DFT results

At the optB88-vdW//r2SCAN+rVV10 level, the reaction O-H* + HfCp(OMe)3 → O-Hf(OMe)3* + CpH (HfCp(OMe)3 = (cyclopentadienyl)trimethoxohafnium) at a full inhibitor layer of bis(dimethylamino)dimethylsilane (bound by SiMe2(NMe2)2 + H* → SiC4H12N* + C2H7N; 1.7 per nm²), less one molecule per cell, on amorphous HfO2 with 6.7 OH per 100 Å² of surface (1.19 nm² cell) (remark: not checked against measurements; one patch of a glass that a learned potential made) shows an energy of the adsorbed products relative to the separated reactants of -1.59 eV and an E(separated products) − E(separated reactants) of -0.84 eV.
According to LDA on r2SCAN+rVV10 geometries, an unsupported (112) nanosheet comprising 8 cationic layers of t-ZrO2 (P42/nmc) (indexed on a 3.6 × 3.6 × 5.2 Å cell, with 1 × (O replaced by NH) on each face per 37 Å² cell) (remark: not checked against measurements; it may have no barrier to the lower form; sensitive to the arrangement of H; only metastable) has a magnitude of the vacuum potential step across the slab of 0.01 eV.
According to PBEsol on HSE06 geometries, a rhenium dopant on a silicon site (Re_{Si}) in alpha-quartz silicon(IV) oxide (charge -1, spin 2, about C2 symmetry, nucleus: Si with 4 O at 1.58 to 1.63 Å, 3.18 Å from the atom with the most spin, mean of 2 alike) (remark: the ground state is unsure) has a local spin population from Voronoi analysis of 0.015 electrons.
At the r²SCAN level, interstitial N at the coincidence interface of tetragonal WSi2(110) with N-terminated TiN(111) (one solute atom per 0.71 nm², matched at 4:9 surface cells, rotated by 0.2°, TiN strained by 1.2% and 0.4%) (remark: not checked against measurements; an idealized interface, with no sites tried inside the TiN) shows a segregation energy of the most favorable segregation site, with respect to an interstitial site in bulk WSi2 (negative for binding) of -3.75 eV.
According to RPBE//r2SCAN+rVV10, the reaction Mg* + CH3CN(g) → Mg(CH3CN)* at a top Mg atom (originally bonded to 5 Cl) on MgCl2(10-14) (1.56 nm² cell) (remark: not checked against measurements) has a ligand-uptake reaction energy of -0.47 eV.
At the RPBE level, hexagonal gallium mononitride (P63mc, no. 186) (wurtzite structure, in shear on (10-10) along [-12-10], other stresses relaxed) (remark: the same calculation in r2SCAN missed its lab check) shows a theoretical shear strength at the first true-stress peak of 18.6 GPa.
According to binary-encounter-Bethe (BEB) theory on Hartree-Fock orbitals with an ωB97M-V threshold, gaseous GaH2(NMe2) (name: (dimethylamido)dihydridogallium) (remark: not checked against measurements) has a σ_ion (total, electron impact, 70 eV) of 11.5 Å², a σ_ion (total, electron impact, 100 eV) of 11.3 Å², a σ_ion (total, electron impact, 200 eV) of 9.08 Å², a σ_ion (total, electron impact, 500 eV) of 5.51 Å² and a σ_ion (total, electron impact, 1000 eV) of 3.43 Å².
At the HSE06 (partly with r2SCAN force constants) + T-matrix level, a copper interstitial (Cu_{i}) in cubic boron monoarsenide (charge +1) (remark: not checked against measurements) shows a resonance frequency for phonon scattering of 3.4 THz.
At the PBEsol on HSE06 geometries level, Hf on In's site next to a vacancy of Ga in InGaZnO4 (P2/m) (Ga and Zn ordered in rows, charge -1, spin 1/2, on the In site with 6 O at a mean 2.19 Å, about C1 symmetry, nucleus: Zn with 4 O at 1.95 to 2.00 Å, 1.96 Å from the atom with the most spin, the higher in isotropic coupling's size of 2 such) shows a local spin population from Voronoi analysis of 0.022 electrons.
According to HSE06 on r2SCAN+rVV10 geometries, antipolar orthorhombic (Pbca) Hf0.5Zr0.5O2 with Sn on 12.5% of the cation sites (stress-free, one quasi-random Hf14Zr14Sn4O64 cell) (remark: not checked against measurements) has a calculated band gap (counting any defect levels) of 5.43 eV.
At the r2SCAN + T-matrix and Boltzmann transport level, a nickel dopant on a silicon site (Ni_{Si}) in 3C-carborundum (F-43m, no. 216) (charge -1, 3 unpaired electrons, no free-carrier scattering) (remark: this method missed its lab check on dopants that give free carriers; the defect's scattering is probably a little low; leaves out scattering by the defect's spin or reorientation; may not be converged in the phonon mesh) shows a phononic thermal conductivity at 300 K with 1 × 10¹⁷ defects per cubic centimeter of 504 W m-1 K-1, a lattice thermal conductivity at 300 K for a defect concentration of 1 × 10¹⁸ cm⁻³ of 491 W m-1 K-1, a κ_ph (T = 300 K, n_def = 1 × 10¹⁹ cm⁻³) of 419 W m-1 K-1, a lattice contribution to the thermal conductivity at 300 K with 1 × 10²⁰ defects per cm³ of 258 W m-1 K-1 and a lattice part of the thermal conductivity at 300 K with 1 × 10²¹ defects per cm³ of 124 W m-1 K-1.
At the RPBE//rev-vdW-DF2 level, the formation of TaF4* and an adsorbed nitrogen atom from TaNF4* on nitrogen-terminated ε-TaN(10-11) (remark: the saddle has no imaginary mode on a rigid slab; the barrier may be too low, as DFT didn't follow the whole path) shows an activation energy (E_a) relative to the adsorbed reactant state of 1.45 eV.